r2SCAN meta-GGA run on orthorhombic MnFe2NiB2 (space group Fmm2), Cu incorporated on the Ni sublattice (Cu_Ni), substituted fraction x = 1/6 finished: mean density of states in a window of roughly ±0.4 eV centred on E_F = 0.468 states/eV per atom, electron spin polarization in an energy window around E_F = -24.73 %, total magnetic moment per cell = 46.64 Bohr magnetons, highest spin moment of any atom = 2.900 Bohr magnetons